Task: estimate the RPBE//rev-vdW-DF2 result for the dissociation step cyclo[CH(SiH2)CHCHCHCH]_ads → Cp_ads + SiH2_ads on a tetragonal MoSi2(112) slab terminated by Si (remark: not checked against measurements; the surface itself rearranges).
Answer: reaction energy with each species adsorbed separately 0.06 eV

Q: What does optB88-vdW//rev-vdW-DF2 give for the reaction HCO* → CH* + O* on Rh(111) (remark: not checked against measurements)?
A: The reaction energy with each species adsorbed separately is -0.36 eV.

Q: What does optB88-vdW//rev-vdW-DF2 give for the reaction AlH(N(CH3)3)* → AlH* + N(CH3)3* on Cu(111) (remark: this method puts whole depositions too far uphill)?
A: The reaction energy with each species adsorbed separately is 0.27 eV.

Q: What does rev-vdW-DF2 give for C6H6_ad + O_ad → cyclo[CCHCHCHCHCH]_ad + OH_ad on Ru(10-11) (remark: not checked against measurements)?
A: The reaction energy with each species adsorbed separately is 0.53 eV.

Q: What does rev-vdW-DF2 give for the surface step Ti(C2H5)I3* + H* ⟶ TiI3* + C2H6* on Al3Ti(110) terminated by Al (remark: this method puts whole depositions too far uphill)?
A: The reaction energy with each species adsorbed separately is -0.47 eV.

Task: estimate the rev-vdW-DF2 result for the reaction Ta(N(CH3)2)2(NH)* → Ta(N(CH3)2)2N* + H* on N-terminated ε-TaN(10-11) (remark: this method puts whole depositions too far uphill).
Answer: reaction energy with each species adsorbed separately -0.82 eV

Task: estimate the r²SCAN+rVV10//rev-vdW-DF2 result for the reaction BHOC(CF3)(CHC(CF3)(O))* → BOC(CF3)(CHC(CF3)(O))* + H* on Ir(211) (remark: not checked against measurements).
Answer: reaction energy with each species adsorbed separately -1.31 eV

Q: What does optB88-vdW//rev-vdW-DF2 give for the reaction CHCHO* → C2H2* + O* on Mo(111) (remark: not checked against measurements)?
A: The reaction energy with each species adsorbed separately is -1.05 eV.